Computed values

ωB97M(2)//PBE0-D3(BJ) predicts that the gas-phase reaction ScCl2(OEt) → ScCl2 + OEt (remark: not checked against measurements) has a bond dissociation enthalpy (BDE) at 298 K of 492.7 kJ mol⁻¹.

r²SCAN gives cubic Rh in Fm-3m, no. 225 (under (001)[100] shear, all other stress components relaxed) a τ_true(γ = 15.8%) of 18.2 GPa and a τ_true(γ = 17.5%) of 16.9 GPa.

PBEsol ΔSCF on r2SCAN+rVV10 geometries gives a surface Ir atom (bonded to 9 Ir, and to N of the adsorbate; 1.1 Å below the adsorbate-free surface's top heavy atom) beside reacted N2O (split into N2 (on Ir) and O (on Ir)) on Ir(111), with a quarter layer of O in fcc hollows (2×2) (coverage 0.98 per nm²) (remark: other products may be lower) an Ir 4f7/2 core-level binding energy relative to E_F (calibrated against one experimental peak) of 60.73 eV and an Ir 4f7/2 relative binding energy (substrate line set to zero) of -0.08 eV.

HSE06 predicts that Ti on Ga's site in wurtzite GaN in P63mc (charge 0, spin 1/2, about Cs symmetry, nucleus: Ga with 4 N at 1.94 to 1.95 Å, 3.2 Å from the atom with the most spin, mean of 2 alike) (remark: the isotropic part lacks core polarization) has a principal value of A(⁶⁹Ga) closest to zero of 49.7 MHz, a ⁶⁹Ga principal hyperfine coupling constant (second largest in magnitude) of 50.1 MHz and a largest-magnitude principal value of the ⁶⁹Ga hyperfine tensor of 56.0 MHz.